{"compound": "low-density amorphous structure of InGaZnO4 at 5.24 grams per cubic centimetre", "system": "In atom (neighbours O at 2.04, 2.08, 2.09, 2.31, 2.41 and 2.44 Å; nearest metal Zn at 2.83 Å), defect-free, quenched sample 4", "method": "HSE06 ΔSCF on r2SCAN geometries", "remark": "not checked against measurements; a learned potential made the glass", "core-level In 3d binding-energy shift (relative to its element's mean in the defect-free film) [eV]": -0.27}
{"compound": "amorphous In2O3", "system": "In atom (neighbours O at 2.04, 2.08, 2.19, 2.19 and 2.33 Å; nearest metal In at 3.17 Å; 2.91 Å from the defect) at interstitial H (charge +1; as a hydroxyl; nearest metals In at 2.6 Å, In at 2.8 Å, In at 2.9 Å, In at 3.2 Å and In at 3.3 Å)", "method": "LAK ΔSCF on r2SCAN geometries", "remark": "not checked against measurements; a learned potential made the glass; without the cell's charged background, about 0.2 eV higher per unit of positive charge", "core-level In 3d binding-energy shift (relative to its element's mean in the defect-free film) [eV]": 0.08}
{"compound": "amorphous phase of In-Ga-Zn-O with 5:1:6 cation stoichiometry", "system": "In atom (neighbours O at 2.12, 2.15, 2.17, 2.17, 2.32 and 2.32 Å; nearest metal In at 2.95 Å), defect-free, quenched sample 3", "method": "r2SCAN ΔSCF", "remark": "not checked against measurements; a learned potential made the glass", "core-level In 3d binding-energy shift (relative to its element's mean in the defect-free film) [eV]": 0.03}
{"compound": "In-Zn-O in the amorphous phase (In:Zn at. ratio 1:3)", "system": "metal with a share of the trapped electrons at an O vacancy holding one H (charge -1; with two electrons trapped on metals)", "method": "r2SCAN ΔSCF", "remark": "not checked against measurements; a learned potential made the glass; without the cell's charged background, about 0.2 eV higher per unit of positive charge; most sites may ionize in a larger cell; some sites include a lasting rearrangement of the glass; most sites are probably less stable than at charge +1", "core-level In 3d binding-energy shift (relative to its element's mean in the defect-free film, mean over 5 sites where that is In) [eV]": -0.39, "core-level In 3d binding-energy shift (relative to its element's mean in the defect-free film, lowest of 5 sites where that is In) [eV]": -0.68, "core-level In 3d binding-energy shift (relative to its element's mean in the defect-free film, highest of 5 sites where that is In) [eV]": -0.10, "core-level Zn 2p binding-energy shift (relative to its element's mean in the defect-free film, mean over 10 sites where that is Zn) [eV]": 0.10, "core-level Zn 2p binding-energy shift (relative to its element's mean in the defect-free film, lowest of 10 sites where that is Zn) [eV]": -0.31, "core-level Zn 2p binding-energy shift (relative to its element's mean in the defect-free film, highest of 10 sites where that is Zn) [eV]": 0.51}